DFT results

Calculations on near-interface O vacancy in Al2O3/Si(001) (lower Si(001)/a-Al2O3 interface (interface 2), 2.3 Å into the a-Al2O3, site bonded to 3 Al) with HISS (remark: one site in one model; shallow levels aren't counted; includes a wider rearrangement of the stack; a lower structure may be missing) yield a charge state of lowest formation energy with E_F at the silicon valence band edge of 2 e and a stable charge state at the Si CBM of 1 e.
With LAK on r2SCAN+rVV10 geometries, we obtain for 2H-phase WS2 (P63/mmc) with 4.17% Zr-for-W substitution (dopant concentration 7.7×10²⁰ cm⁻³) (bulk layered host at its undoped r2SCAN+rVV10 lattice constants, regularly spaced neutral dopants, without spin-orbit effects) (remark: not checked against measurements; its carriers just fill a band of the ordered array, and might be free in a random alloy) a doping-induced shift of the lowest level of the split conduction band edge of -0.033 eV, a spectral weight carried by the lowest level arising from the conduction-band-edge splitting of 19 %, a shift with doping of the next-to-lowest level of the split conduction band minimum (CBM) of 0.029 eV, a spectral weight of the first excited sublevel of the split conduction band minimum (CBM) of 35 %, a dopant-induced energy shift of the third-lowest level arising from conduction-band-edge splitting of 0.098 eV and a w_3 of the split conduction band minimum of 40 %.
Calculations on the reaction Zn* + F* + Si(CH3)3(OCH3)(g) → Zn(OCH3)* + SiF(CH3)3(g) at the added Zn atom (originally bonded to 5 F) on ZnF2(110) with a single ZnF2 unit added (A = 1.65 nm² per surface cell) with ωB97M-V//r2SCAN+rVV10 (remark: not checked against measurements) yield an energy change on ligand uptake of -0.44 eV.
With HISS + transition-state theory with r2SCAN prefactors, we obtain for an O vacancy in amorphous In-Si oxide (In:Si = 14:1) (mean over sites) (remark: a learned potential made the glass; not checked against measurements; leaves out hops that are too fast for the theory, which lowers the mean) a lg(k/s⁻¹) of lowest-barrier vacancy hopping at 100 °C in charge state +2 of 3.8, a lg(k/s⁻¹) of lowest-barrier vacancy hopping at 250 °C in charge state +2 of 6.4 and a lg(k/s⁻¹) of lowest-barrier vacancy hopping at 400 °C in charge state +2 of 7.7.
Calculations on the surface step CCHCH2CHCCH2CH2CO* + O* → CCHCH2CHCCHCH2CO* + OH* on the (111) face of platinum with r2SCAN+rVV10//rev-vdW-DF2 (remark: not checked against measurements) yield a reaction energy with each species adsorbed separately of 0.02 eV.
With HSE06, we obtain for Lu on Hf's site in monoclinic HfO2 (P21/c) (charge +1, spin 1, about C1 symmetry) (remark: a lower, rearranged state exists) a net spin magnetization summed over all Hf sites of -0.07 electrons, a net spin magnetization summed over all Lu sites of 0.00 electrons and a net spin magnetization summed over all O sites of 2.07 electrons.
Calculations on Ta at an interstitial site (Ta_i) in Ni3Si (Pm-3m) with RPBE on r2SCAN geometries (remark: not checked against measurements; a lower, disordered structure isn't counted; it pushes an atom of Ni off its site) yield a dissolution energy of Ta, referenced to bulk Ta of 3.44 eV.
With r2SCAN+rVV10//rev-vdW-DF2, we obtain for CH2 adsorbed on CH3-precovered Ru(0001) with 5.9 CH3 per nm² (lateral cell area: 1.02 nm²) (remark: the same calculation in rev-vdW-DF2 missed its lab check on clean surfaces) a formation energy ΔE_f with respect to gaseous CH4 and H2 of 0.66 eV and a change in adsorption energy relative to the clean surface (positive = weaker binding) of 0.29 eV.
With RPBE ΔSCF on r2SCAN+rVV10 geometries, we obtain for a C atom (bonded to 3 F, and to O of the surface) of intact adsorbed CF3 on Ir(111) with a quarter monolayer of O adsorbed at fcc hollows in a (2×2) pattern (surface coverage 0.98 nm⁻²) (remark: not checked against measurements; a bond of the surface opens) an E_B(C 1s) + Φ(adsorbate-free surface) − E_B(C 1s of C bonded to 4 H in gas-phase CH4) of 5.71 eV.
With r2SCAN+rVV10, we obtain for a 1T-SnS2-monolayer-supported In2 cluster (lowest total energy among the structures sampled, no cluster-surface reaction) (remark: this method missed its lab check) an E_b/n relative to isolated adatoms (positive = attractive) of -0.10 eV, a detachment energy of one atom to an isolated adatom of -0.20 eV and a cohesive energy per atom of the adsorbed cluster, including its bonding to the surface, vs. free atoms (positive = bound) of 2.27 eV.
Calculations on Mg segregated at the Σ5 (310)[001] symmetric tilt grain boundary in fcc Rh (preferred segregation site, areal solute density 1/0.91 nm⁻²) with r2SCAN yield a shortest Mg-Rh distance from the solute of 2.70 Å, a Bader charge of solute Mg of 1.62 e and a V_Vor(Mg solute) of 16.8 Å^3.
Calculations on the reaction Si3H8* → SiH3SiH2* + SiH3* on Si-terminated tetragonal WSi2(112) precovered with 8.0 Cl per nm² (1.24 nm² cell) with r2SCAN+rVV10//rev-vdW-DF2 (remark: the same calculation in rev-vdW-DF2 missed its lab check on clean surfaces' barriers; the surface itself rearranges; the layer rearranges into a lower form than its reference; the layer has a lower arrangement that the search missed; counts from the reactant's rearranged layer; the top may be too high, as its layer is in a higher form than the reactant's; may include a further rebuilding of the surface) yield an activation barrier relative to the adsorbed reactant of 2.11 eV.
With ωB97M-V//ωB97X-D3(BJ), we obtain for the gas-phase abstraction Si(CH3)3(N(CH3)2) + NH2 → Si(CH3)3(N(CH2)(CH3)) + NH3 an Eckart tunneling correction factor for the highest transition state at 100 °C of 1.9, an Eckart tunneling correction factor for the highest transition state at 200 °C of 1.5, an Eckart tunneling correction factor for the highest transition state at 300 °C of 1.3 and an Eckart tunneling correction factor for the highest transition state at 400 °C of 1.2.
Calculations on a Cr atom occupying a Zn lattice site (Cr_Zn) in sphalerite (ZnS) (ground-state configuration in each charge state) with HSE06 (remark: not checked against measurements) yield a formation energy change ΔE_form of the defect in charge state 0 for a -1.5% hydrostatic change in cell volume of 28 meV, a formation energy change ΔE_form of the defect in charge state 0 for a +1.5% hydrostatic change in cell volume of -27 meV, a strain-induced change in formation energy of the defect in charge state 0, most favourable orientation, (001) biaxial strain of -2% of -19 meV, a strain-induced change in formation energy of the defect in charge state 0, most favourable orientation, (001) biaxial strain of +2% of -120 meV, a ΔE_form (-1% strain, uniaxial stress ∥ [110], q = 0, most stable orientation) of -6 meV and a ΔE_form (+1% strain, uniaxial stress ∥ [110], q = 0, most stable orientation) of -31 meV.
With HSE06 on r2SCAN geometries, we obtain for a Zn atom (bonded to 4 O; 2.95 Å from the defect) at interstitial H (charge -1; as H on metal; nearest metals Zn at 1.7 Å, Zn at 1.8 Å, Zn at 2.9 Å, Zn at 3.0 Å and Ga at 3.1 Å) in a-GaZnO (Ga:Zn = 1:5) (remark: such values missed their lab check; a learned potential made the glass; usually not the lowest form at this charge) a ⁶⁷Zn quadrupolar coupling constant C_Q of -22.1 MHz.
With r2SCAN ΔSCF on r2SCAN+rVV10 geometries, we obtain for an O atom (in O2; bonded to O, and to N of the surface) of reacted O2 (split into O (on N) and O (on Si)) on amorphous Si3N4 with 4.3 F and 4.3 NH per nm² (coverage 0.86 per nm²) (remark: its lab check passed, but had no case like this; one small patch, and a learned potential made the glass; the surface is metastable, as it has a lower form; other products may be lower; less sure, as electrons probably drifted into a level that the hole pulls down) an O 1s binding energy (referenced to the vacuum level of the adsorbate-free surface, calibrated to one measured line) of 538.69 eV.
Calculations on a Si atom (bonded to 1 O at 1.68 Å and 3 Si at 2.39 to 2.49 Å; 1.3 Å from the defect's centre; 0.3 Å into the Si from the Si/SiO2 interface at the channel's upper face) at an O vacancy (charge 0; 0.1 Å into the amorphous SiO2 from the Si/SiO2 interface at the channel's upper face) in a stack of HfO2/SiO2/(001) Si heterostructure with r2SCAN ΔSCF on HSE06 geometries (remark: atoms' shifts narrowly missed their lab check; one small model of the interface; the frozen core made Si's shifts 12% too large in test molecules) yield a ΔBE(Si 2p) vs. the interior mean of defect-free Si of 1.36 eV.
With r2SCAN ΔSCF on r2SCAN+rVV10 geometries, we obtain for a C atom (in C6H18SbSi2Zn; bonded to 3 H and Si; one of 6 alike) of the adsorbed product of the step O-ZnCl* + Sb(SiMe3)3 → O-Zn(Sb(SiMe3)2)* + SiMe3Cl (earlier: ZnCl2 binds at O-H and loses Cl as HCl) on α-cristobalite SiO2(101) with 4.9 single silanols per nm² (coverage 0.61 per nm²) (remark: not checked against measurements; the product may have lower forms; less sure, as electrons probably drifted into a level that the hole pulls down) a core-level C 1s binding-energy shift (relative to C bonded to 3 H and Si in gaseous Sb(SiMe3)3) of 0.09 eV and a final-state (screening) part of the C 1s shift (relative to C bonded to 3 H and Si in gaseous Sb(SiMe3)3) of -0.44 eV.
Calculations on a vanadium atom occupying a Si lattice site complexed with a Si-site vacancy in 4H-SiC (4H polytype, charge -1, spin 1, on the hexagonal site of Si and the quasi-cubic site of Si, about Cs symmetry, nucleus: Si with 4 C at 1.84 to 1.90 Å, 1.84 Å from the atom with the most spin) with HSE06 yield an atomic spin population (Voronoi partitioning) of 0.004 electrons, a site-projected net spin of s character (PAW sphere) of -0.003 electrons, a PAW-sphere p spin population of the atom of -0.007 electrons and an atomic d spin population ρ_d (PAW sphere) of 0.008 electrons.
Calculations on a substitutional Cd dopant (Cd_C) in C (Fd-3m) (q = -2) with r2SCAN + T-matrix (remark: not checked against measurements) yield a lowest phonon scattering resonance frequency (sharp or broad) from phase-shift analysis of 5.9 THz.
Calculations on a surface Co atom (bonded to H and 9 Co; level with the adsorbate-free surface's top heavy atom; one of 2 alike) beside the adsorbed product of the step NMe2* → MeN=CH2* + H* (earlier: NMe2 is adsorbed alone) on clean Co(0001) (surface coverage 1.19 nm⁻²) with r2SCAN ΔSCF on r2SCAN+rVV10 geometries (remark: its lab check passed, but had no case like this; the product may have lower forms; about the mean of a spin-split line) yield a Co 2p3/2 chemical shift referenced to the substrate's own Co 2p3/2 line of -0.02 eV, an initial-state term of ΔE_B(Co 2p3/2) relative to the substrate line of -0.03 eV and a screening component of the substrate-referenced cobalt 2p3/2 binding-energy shift of 0.01 eV.
Calculations on the reaction Mg(CH3COO)* + F* → Mg vacancy + MgF(CH3COO)(g) at a top Mg atom (originally bonded to 5 F) on (110) MgF2 (A = 1.58 nm² per surface cell) with RPBE//r2SCAN+rVV10 (remark: not checked against measurements) yield an energy change on desorption of the etch product of 3.95 eV.
With RPBE//r2SCAN+rVV10, we obtain for the reaction Sb2(g) → Sb2* (adsorption of a growth species) on clean β2(2×4)-reconstructed InAs(001) (lateral cell area of 2.96 nm²) (remark: not checked against measurements) an E_ad (< 0 for a bound adsorbate) of -0.93 eV.
Calculations on the H2O2 + Zr(OH)(OSiH3)3 reaction yielding Zr(OH)(OOH)(OSiH3)2 + SiH3(OH) in water (1 M undissociated species in pure water, implicit solvent only) with r2SCAN-D4/SMD//B3LYP-D4 (remark: checked against only a few measurements) yield a reaction Gibbs energy Δ_rG at 25 °C of 7.0 kJ mol⁻¹.
Calculations on Sn_4 on F-terminated TiN(111), F filling every site of the next N layer (most favorable lying-down configuration) with r2SCAN+rVV10 (remark: an idealized termination) yield a shortest Sn-Sn distance in the cluster of 2.83 Å, a nearest-neighbor distance to a surface F atom of 3.15 Å, an overall charge state of the cluster from Bader charge analysis of 0.14 e, a Hirshfeld net spin population N↑ − N↓ of the cluster of 0.0 μ_B and an adhesion energy relative to the free cluster frozen in its supported geometry (positive = bound) of 0.63 eV.
With optB88-vdW//rev-vdW-DF2, we obtain for Al(CH3)F2 on Al-terminated Ni2Al3(10-11) (remark: the same calculation in rev-vdW-DF2 missed its lab check on binding energies) a Gibbs free energy change on adsorption (harmonic) at 200 °C and 10 Pa of -1.10 eV, a Gibbs free energy change on adsorption (harmonic) at 300 °C and 10 Pa of -0.83 eV and a Gibbs free energy change on adsorption (harmonic) at 400 °C and 10 Pa of -0.57 eV.
Calculations on cleavage of Ge–O in Ge(GeH3)(OH)2–OGeH3 by HF (aq.), native Ge oxide cluster model (extra explicit waters: 3, etchant: 1 M, mechanism: associative) with r2SCAN-D4/SMD//B3LYP-D4 (remark: this method missed its lab check) yield a G_rel of the reactant complex (RC) at 25 °C, with the infinitely separated reactants set to zero of 14.1 kJ mol⁻¹, a Gibbs free energy of the first transition state (Ge-F bond formation) relative to the separated reactants at 25 °C of 52.6 kJ mol⁻¹, a ΔG of the first intermediate (adduct) vs. separated reactants at 25 °C of 17.0 kJ mol⁻¹, a free energy of intermediate 2 (an adduct) with respect to the isolated reactants at 25 °C of 39.1 kJ mol⁻¹, a Gibbs free energy of the third intermediate (adduct) relative to the separated reactants at 25 °C of 18.1 kJ mol⁻¹ and a ΔG(isolated reactants → Ge–O cleavage TS4) at 25 °C of 21.8 kJ mol⁻¹.
With HSE06, we obtain for a Ga-vacancy complex (Ga_Ge–V_Ge) in Ge-I (at the measured lattice, charge 0, spin 1/2, about Cs symmetry, nucleus: Ge with 4 Ge at 2.45 to 2.47 Å, 4.15 Å from the atom with the most spin) (remark: sensitive to the k-mesh) an atomic spin population (Voronoi partitioning) of 0.034 electrons, a site-projected net spin of s character (PAW sphere) of 0.004 electrons, a PAW-sphere p spin population of the atom of 0.017 electrons and an atomic d spin population ρ_d (PAW sphere) of 0.001 electrons.
Calculations on rock salt Zn0.67Mg0.33O with S on 4.17% of the anion sites (no applied stress, one SQS realization with cell contents Zn32Mg16O46S2) with r2SCAN+rVV10 (remark: this method missed its lab check) yield a relative energy (wurtzite phase = 0) of 64.0 meV per formula unit.
With r2SCAN, we obtain for an O atom (bonded to 3 In and 1 Zn; 3.21 Å from the defect) at an O vacancy (charge 0; the missing O was bonded to 3 In and 1 Zn; nearest metals In at 2.1 Å, In at 2.1 Å, Zn at 2.6 Å, In at 2.9 Å and Zn at 3.7 Å) in a-InGaZnO (In:Ga:Zn = 10:1:1) (remark: such values missed their lab check; a learned potential made the glass) a ¹⁷O quadrupole coupling constant (C_Q) of 3.25 MHz and an asymmetry η_Q of the quadrupole coupling tensor of 0.33.
With HSE06 on r2SCAN geometries, we obtain for the W recoil in WS2 (2H polytype (6 S neighbours), 150-atom box at 0 K on the r2SCAN+rVV10 lattice, knock-on aimed ~3° off one bond and away from its partner, 42° from head-on at a bonded neighbour, 47° from the c axis, clearing the S atom 3.8 Å ahead by 1.3 Å, single 20.6 eV knock-on run) (remark: not checked against measurements) a stored defect energy after relaxation of 10.26 eV.
With ωB97M-V/SMD//B3LYP-D4, we obtain for the oxidation of the Si-Si bond in the silicon cluster model SiH(SiH3)2-SiH3 by aqueous H2O2/HCl (3 additional explicit water molecules, 1 M preassociated etchant, single-step oxidation) (remark: this method missed its lab check) a gas-phase electronic contribution to the activation free energy at 25 °C of 121.6 kJ mol⁻¹, a continuum solvation component of the Gibbs free energy barrier at 25 °C of -33.1 kJ mol⁻¹, a zero-point energy contribution to the Gibbs free energy of activation at 25 °C of -1.1 kJ mol⁻¹ and a thermal enthalpy term ΔH‡_therm of the Gibbs energy of activation at 25 °C of -1.1 kJ mol⁻¹.